Computed values

Task: estimate the transition-state theory on optB88-vdW//r²SCAN+rVV10 result for tricarbonyl(trimethylenemethane)ruthenium adsorbed on a full inhibitor layer of butylphosphonic acid (bound by BuPO3H2 + OH* → PC4H10O3* + H2O; 0.7 per nm²) on methylated amorphous SiO2 with 2.8 × 10¹⁴ Si-CH3/cm² and 1.4 × 10¹⁴ OH/cm² (SiOCH model) (surface cell area 1.45 nm²) (remark: not checked against measurements; one patch of a glass that a learned potential made; the slab may have a lower form; with estimated vibrations).
Answer: molecular desorption activation energy from the local Arrhenius slope at 250 °C 0.67 eV, lg(k_des/s⁻¹), molecular desorption, T = 150 °C 9.6, lg(k_des/s⁻¹), molecular desorption, T = 250 °C 11.1 and lg(k_des/s⁻¹), molecular desorption, T = 350 °C 12.2

Q: What does r²SCAN+rVV10 give for the reaction Si-O + H2O → Si-OH + H-O of one molecule with one Si-O bond in amorphous-phase HfSiO4 (at one 1.59 Å bond between the attacked Si (bonded to 4 O) and the leaving O (bonded to 1 Si and 1 Hf, bond angle 117°), selected for its low transition state) (remark: a learned potential made the glass)?
A: The calculated Γ-point band gap of the cell before the molecule is introduced is 4.79 eV and the calculated supercell band gap at Γ with the unreacted molecule nearby is 4.88 eV.

Q: What does rev-vdW-DF2//r²SCAN+rVV10 give for the reaction [C11H19O2]* + HfCl4 → Cl* + [C11H19O2]HfCl3* at a full inhibitor layer of 2,2,6,6-tetramethyl-3,5-heptanedione (enol) (bound by Hthd → C11H19O2* + ½ H2; 1.3 per nm²) on clean W(110) surface (surface cell area 1.48 nm²) (remark: not checked against measurements; from a constrained structure, not a true saddle; the top may be a constrained point on the way into the layer)?
A: The ΔE_TS (vs. separated reactants) is 0.38 eV.

Q: What does scalar-relativistic r²SCAN give for an isolated pair of neutral Te atoms (lowest electronic state found, spin-unrestricted)?
A: The mean-square total spin ⟨S²⟩ at a distance of 0.35 Å is 2.01, the mean-square total spin ⟨S²⟩ at a distance of 0.4 Å is 2.00, the mean-square total spin ⟨S²⟩ at a distance of 0.45 Å is 2.01, the mean-square total spin ⟨S²⟩ at a distance of 0.5 Å is 2.01, the mean-square total spin ⟨S²⟩ at a distance of 0.6 Å is 2.01 and the mean-square total spin ⟨S²⟩ at a distance of 0.7 Å is 6.01.

Q: What does r²SCAN+rVV10 give for the reaction Mo(CO)6 → Mo(CO)5* + CO on amorphous HfO2 with 6.7 OH per 100 Å² of surface (surface cell area 1.19 nm²) (remark: one patch of a glass that a learned potential made)?
A: The r(Mo–O) for the bond formed, product structure is 2.29 angstrom.

Task: estimate the transition-state theory on optB88-vdW//r²SCAN+rVV10 (no better than guessing on published processes) result for the initial uptake of tetrakis(ethylmethylamido)hafnium after the inhibitor butanethiol (100 Pa; a full layer wherever it stays) on pair of bare Cu(111) and, as its reference, amorphous SiO2 with 4.1 OH/nm² (precursor partial pressure 10 Pa) (remark: r2SCAN+rVV10 missed its lab check on sticking probabilities; first steps on ideal surfaces, not a film's selectivity; one patch of a glass that a learned potential made; the limits are for a further step that takes 1 s or no time; the slab has a lower form; this approach missed its lab check on selectivity; uptake on Cu(111) is rough; uptake on SiO2 may be too high).
Answer: lower bound on log10(r_uptake on Cu(111) / r_uptake on SiO2) at 150 °C -34.5, lower bound on log10(r_uptake on Cu(111) / r_uptake on SiO2) at 250 °C -29.5, upper bound for the uptake rate on Cu(111) relative to that on SiO2, as log10, at 150 °C -20.9 and upper bound for the uptake rate on Cu(111) relative to that on SiO2, as log10, at 250 °C -18.4

Q: What does r²SCAN + Boltzmann transport with electron-phonon scattering give for the scandium tin boride Sc3SnB (Pm-3m) (remark: this method missed its lab check on Hall coefficients for a constant mean free path)?
A: The ordinary R_H at 295 K (low-field limit, negative if electron-like) is -18.6 ×10⁻¹⁰ m³/C and the Hall mobility limited by electron-phonon scattering at T = 295 K is 33 cm2/V·s.

Q: What does LC-ωPBE-D3(BJ)/SMD//B3LYP-D4 with no outer waters give for [Co(H2O)6]³⁺(aq) + C3H3N2⁻(aq) ⇌ [Co(C3H4N2)(OH)(H2O)4]²⁺(aq) + H2O (ligand, in any protonation state: pyrazole) (remark: the same calculation in ωB97M-V/SMD missed its lab check; the method's mean absolute error on like measurements is 8.8 log units)?
A: The log10 of the stability constant at 25 °C is 36.1.

Task: estimate the DFT-r2SCAN result for a nearest-neighbor O_{N}–V_{B} pair in hexagonal BN (at the experimental lattice parameters, charge state -2) (remark: such values missed their lab check).
Answer: initial-state chemical shift of the N 1s binding energy with respect to the defect-free host, averaged over 2 atoms located 2.3 Å from the center of the defect -2.96 eV, initial-state chemical shift of the nitrogen 1s binding energy for one atom 2.5 Å from the centre of the defect, referenced to the perfect lattice -1.30 eV, initial-state chemical shift of the nitrogen 1s binding energy for one atom 2.6 Å from the centre of the defect, referenced to the perfect lattice -1.28 eV, initial-state chemical shift of the nitrogen 1s binding energy for one atom 3.0 Å from the centre of the defect, referenced to the perfect lattice -2.11 eV, initial-state ΔE_B(N 1s), defective minus perfect crystal, for a single atom 3.1 Å from the defect centre (lower signed value of 2 site types there) -2.11 eV and initial-state N 1s core-level binding energy shift relative to the pristine crystal, averaged over 2 atoms at 3.1 Å from the defect center (higher value of 2 inequivalent site types at that distance) -1.17 eV

Task: estimate the r²SCAN+rVV10 result for SiCl4 adsorbed on amorphous Si2N2O functionalized with NH2 at 1.7/nm², OH at 3.4/nm² and NH at 3.4/nm² (surface cell area 1.18 nm²) (remark: not checked against measurements; one patch of a glass that a learned potential made; the slab has a lower form).
Answer: energy of molecular adsorption, with negative values meaning bound -0.45 eV

Q: What does r²SCAN ΔSCF on r²SCAN+rVV10 geometries give for an N atom (bonded to 2 C and Hf, and to Zr of the surface; one of 2 alike) of intact adsorbed Hf(NMe2)4 on clean m-ZrO2(-111) (θ = 0.75 nm⁻²) (remark: its lab check passed, but had no case like this)?
A: The E_B(N 1s) (adsorbate-free surface E_vac = 0, calibrated to one experimental line) is 402.65 eV.

Q: What does harmonic transition-state theory on RPBE//rev-vdW-DF2 give for the reaction Ir(EtCp)(chd)* → Ir(chd)* + (EtCp)* on Ir(111) (chd: 1,3-cyclohexadiene) (remark: DFT didn't follow the whole path; the saddle is mainly another motion than the bond's breaking; the reactant is unbound in this method, so this means little)?
A: The 200 °C forward rate constant, log10(k/s⁻¹) is 2.5, the 300 °C forward rate constant, log10(k/s⁻¹) is 4.3 and the 400 °C forward rate constant, log10(k/s⁻¹) is 5.6.

Q: What does r²SCAN on r²SCAN+rVV10 geometries give for 2H-MoS2 (P63/mmc) with P on 6.25% of the S sites (2.3×10²¹ cm⁻³) (bulk layered crystal, periodic array of neutral dopants, at the undoped r2SCAN+rVV10 lattice, no spin-orbit coupling) (remark: the same calculation in HSE06 missed its lab check)?
A: The rigid-band m*_opt of the dopant-free host at matched hole concentration is 0.963 m0 and the unscreened Drude plasma frequency of the pure host with equivalent rigid-band hole doping is 1.82 eV.

Task: estimate the r²SCAN+rVV10 result for hydroxylated wurtzite ZnO(0001) with 5.6 bridging OH per nm², after adsorbing 3.7 HF per nm² (1.08 nm² supercell) (remark: a rebuilt layer, which a real surface needn't reach; from a provisional projection; the polar slab has an unscreened field).
Answer: mean ICOHP per F–Zn bond, added F with 1 Zn neighbours -1.66 eV and mean ICOBI per F–Zn bond, added F with 1 Zn neighbors 0.19

Task: estimate the rev-vdW-DF2 result for the SiBr4–MoSi2(110) adsorption system (tetragonal substrate, molybdenum/silicon surface termination).
Answer: ZPE change on adsorption -0.01 eV, adsorbate net charge from Bader charge analysis -0.82 e, work function change upon adsorption at one adsorbate per 1.25 nm² 0.62 eV and top harmonic vibrational frequency of the adsorbed species 398 cm⁻¹

Q: What does ωB97M-V//ωB97X-D3(BJ) give for gaseous CH2FCl (name: chlorofluoromethane)?
A: The positive-ion energy change on relaxing from the neutral's geometry is -0.12 eV.